r2SCAN+rVV10 run on Al2 Mg2 Te5 (space group P-3m1, #164) finished: effective mass of electrons in the (001) plane = 0.27 m0, electron effective mass along c = 0.84 m0
r2SCAN+rVV10 run on Ag2 Ge1 Hg1 S2 Se2 (space group C2, #5) finished: electron effective mass along a direction 8° from the reciprocal axis c* = 0.12 m0, effective electron mass in the b direction = 0.14 m0, electron m* at 8° relative to the a axis = 0.18 m0
r2SCAN+rVV10 run on P1 Sb3 Sr6 (space group P21/c, #14) finished: electron m* at 13° relative to the a axis = 0.23 m0, effective electron mass in the b direction = 0.24 m0, electron effective mass along a direction 13° from the reciprocal axis c* = 0.28 m0
r²SCAN run on Cu1 F6 Hg1 K1 (space group P312, #149) finished: effective mass of electrons in the (001) plane = 13 m0, electron effective mass along c = 22 m0
r²SCAN run on Bi2 Co1 Ir1 Zr2 (space group Pm, #6) finished: electron effective mass along a = 1.1 m0, effective electron mass in the b direction = 2.0 m0
r²SCAN run on Ge1 O2 Rb2 S1 (space group P-1, #2) finished: electron effective mass at 20° from [1−10] = 0.37 m0, electron effective mass at 13° from [111] = 0.46 m0, electron effective mass at 20° from [01−1] = 0.48 m0
r2SCAN+rVV10 run on Ba1 P2 (space group Pc, #7) finished: electron effective mass along c = 0.36 m0, effective electron mass in the b direction = 0.57 m0, effective mass of electrons normal to the (100) plane = 1.1 m0
r²SCAN run on Bi6 O8 S1 (space group R-3, #148) finished: effective mass of electrons in the (001) plane = 0.54 m0, electron effective mass along c = 0.50 m0
r²SCAN run on Li2HgGeO4 (space group I-42m) finished: effective mass of electrons in the (001) plane = 0.31 m0, electron effective mass along c = 0.36 m0
r2SCAN+rVV10 run on Br1 Cl2 Cu2 Rb1 (space group P21/m, #11) finished: electron effective mass at 8° from [10−1] = 0.44 m0, electron effective mass at 10° from [101] = 0.48 m0, effective electron mass in the b direction = 0.49 m0
r2SCAN+U+rVV10 run on Ag1 Cl6 Ni1 Rb1 (space group P312, #149) finished: effective mass of electrons in the (001) plane = 8.8 m0
r2SCAN+U run on NaCoGaF6 (space group P-31c) finished: effective mass of electrons in the (001) plane = 9.8 m0
r2SCAN+U run on SrMoF5 (space group C2/c) finished: electron effective mass along c = 0.52 m0, effective electron mass in the b direction = 6.0 m0
r2SCAN+rVV10 run on Ac1 Np1 Rb2 Se4 (space group P2/m, #10) finished: electron m* at 8° relative to the a axis = 0.45 m0, effective electron mass in the b direction = 0.46 m0, electron effective mass along a direction 8° from the reciprocal axis c* = 0.81 m0
r2SCAN+U+rVV10 run on Ag1 Cl5 Fe1 Rb1 (space group C2/c, #15) finished: effective electron mass in the b direction = 24 m0, electron effective mass along a direction 10° from the reciprocal axis c* = 28 m0
r2SCAN+U run on Rb2KMoO4 (space group C2) finished: effective electron mass in the b direction = 0.75 m0, electron m* at 2° relative to the a axis = 0.83 m0, electron effective mass along a direction 2° from the reciprocal axis c* = 1.4 m0